According to rev-vdW-DF2, the band of the bend of SiH bonded to three O (mixed with the motion of the slab's own bonds; 16 modes per cell) on α-cristobalite SiO2(101) with 4.9 Si-H per nm² (simulation cell of 1.6 nm²) (remark: such values missed their lab check in r2SCAN+rVV10) has a harmonic vibrational frequency (intensity-weighted average) of 820 1/cm.
According to HSE06 on r2SCAN geometries, a Zn atom (bonded to 4 O; 2.85 Å from the defect) at an O vacancy (charge 0; the missing O was bonded to 2 Ga and 1 Zn; nearest metals Ga at 1.4 Å, Ga at 1.5 Å, Zn at 2.8 Å, In at 2.9 Å and In at 3.4 Å) in amorphous-phase InGaZnO4 (remark: such values missed their lab check; a learned potential made the glass; includes a lasting rearrangement of the glass) has an electric quadrupole interaction constant C_Q(⁶⁷Zn) of 16.2 MHz.